First-principles data

ReB4 (P63/mmc) by r²SCAN0 → isotropic shear modulus 271 GPa, isotropic Young's modulus 643 GPa, isotropic Poisson's ratio 0.187, elastic constant C11 657 GPa, elastic constant C12 127 GPa, elastic constant C13 117 GPa